DFT results

Measurements on CdTe (F-43m) find a Debye temperature of 160 K (calorimetric, limit T to 0 K). Measurements on CdTe (zincblende, F-43m) find a Poisson's ratio of 0.41, a longitudinal speed of sound of 3.4 km/s (300 K) and a transverse speed of sound of 1.7 km/s (300 K). optB88-vdW predicts that hexagonal cadmium telluride has an elastic constant C33 of 64.04 GPa, an elastic constant C44 of 10.19 GPa, a Poisson's ratio (Hill average) of 0.353, a longitudinal speed of sound in a polycrystal of 3.129 km/s, a transverse speed of sound in a polycrystal of 1.493 km/s and an elastic Debye temperature of 150.6 K. PBEsol gives Y2S3 (P-3m1) an elastic constant C33 of 84.72 GPa, an elastic constant C44 of 44.19 GPa, a Poisson's ratio (Hill average) of 0.384, a longitudinal speed of sound in a polycrystal of 4.901 km/s, a transverse speed of sound in a polycrystal of 2.126 km/s and an elastic Debye temperature of 253.0 K. r2SCAN predicts that Nb4W2AgCu (R-3m) has an elastic constant C33 of 282.4 GPa, an elastic constant C44 of 40.49 GPa, a Poisson's ratio (Hill average) of 0.393, a longitudinal speed of sound in a polycrystal of 4.816 km/s, a transverse speed of sound in a polycrystal of 2.022 km/s and an elastic Debye temperature of 266.0 K. PBEsol predicts that PbHSeBr (P6_3mc) has an elastic constant C33 of 22.43 GPa, an elastic constant C44 of 5.78 GPa and a Poisson's ratio (Hill average) of 0.389. PBEsol predicts that Sc2Rh4Au2B (I4/mmm) has an elastic constant C33 of 297.1 GPa, an elastic constant C44 of 63.50 GPa, a Poisson's ratio (Hill average) of 0.332, a longitudinal speed of sound in a polycrystal of 5.093 km/s, a transverse speed of sound in a polycrystal of 2.552 km/s and an elastic Debye temperature of 348.8 K. PBEsol predicts that TiZnAl (P6_3/mmc) has an elastic constant C33 of 213.2 GPa, an elastic constant C44 of 98.38 GPa, a Poisson's ratio (Hill average) of 0.202, a longitudinal speed of sound in a polycrystal of 6.788 km/s, a transverse speed of sound in a polycrystal of 4.149 km/s and an elastic Debye temperature of 552.0 K. r2SCAN gives BiCsSe2 (R-3m) (cell parameters taken from SmCsSe2) an elastic constant C33 of 59.40 GPa, an elastic constant C44 of 22.42 GPa, a Poisson's ratio (Hill average) of 0.261, a longitudinal speed of sound in a polycrystal of 3.132 km/s, a transverse speed of sound in a polycrystal of 1.782 km/s and an elastic Debye temperature of 180.9 K. r2SCAN predicts that Hf2Cu2GaSiAs2 (P-4m2) has an elastic constant C33 of 165.2 GPa, an elastic constant C44 of 77.41 GPa, a Poisson's ratio (Hill average) of 0.262, a longitudinal speed of sound in a polycrystal of 4.926 km/s, a transverse speed of sound in a polycrystal of 2.798 km/s and an elastic Debye temperature of 367.2 K.